Calculated properties

According to DFT-PBE, OSYb₂ in P4/mmm (remark: doubtful) has an elastic constant C44 of 49.56 GPa, a Poisson's ratio (Hill average) of 0.182, a longitudinal speed of sound in a polycrystal of 4.223 km/s, a transverse speed of sound in a polycrystal of 2.633 km/s and an elastic Debye temperature of 329.0 K.